Simulation summary

compound, symmetry, system, method, remark, result
diamond-cubic Ge, Fd-3m, "B on Ge's site next to P on Ge's site, at the measured lattice, charge 0, C3v symmetry, local vibrational mode: the 2nd highest of 4, mainly a stretch of P-B", GGA-PBEsol, -, "harmonic wavenumber (64-site cell, one k-point) 508 cm-1"
monoclinic O2Zr, -, "complex formed by carbon at the oxygen position and germanium at the zirconium position (C_O–Ge_Zr), charge +4, at a 3-fold site of O, C1 symmetry, local vibrational mode: the 3rd highest of 3", r²SCAN, "its lab check passed, but had no case like this", harmonic wavenumber 886 cm-1; harmonic wavenumber (¹³C in place of ¹²C at the defect's C) 878 cm-1